ScLa (space group P4/mmm, tetragonal) | r2SCAN meta-GGA | mean Bader atomic volume of lanthanum: 32.4 Å^3 | mean Bader atomic volume of scandium: 29.2 Å^3
SnIn₂CdBr₆ (space group P4mm, tetragonal) | r²SCAN+rVV10 | mean Bader atomic volume of cadmium: 17.6 Å^3 | mean Bader atomic volume of indium: 38.7 Å^3 | mean Bader atomic volume of tin: 22.3 Å^3 | mean Bader atomic volume of bromine: 39.1 Å^3